{"formula": "Cu2ZnSnSe4", "sg": "I-42m", "case": "Re substituting for Sn, 1 in 5", "xc": "optB88-vdW", "remark": "doubtful: it includes the strain energy of another functional's geometry", "ΔE_sub [eV]": 2.40}
{"formula": "Ti4AlN3", "sg": "P63/mmc", "xc": "PBEsol+SOC", "computed E_LUMO − E_HOMO [eV]": 0.000}